[HSE06 on r²SCAN geometries] non-crystalline InGaZnO4, In atom (bonded to 5 O; to 6 O without the defect; 2.09 Å from the defect) at an O vacancy (charge 0; the missing O was bonded to 3 In and 1 Ga; nearest metals In at 1.5 Å, In at 2.1 Å, Ga at 2.5 Å, In at 2.8 Å and Ga at 3.5 Å) (remark: such values missed their lab check, which had only other elements; a learned potential made the glass): quadrupole coupling C_Q of ¹¹⁵In = 196 MHz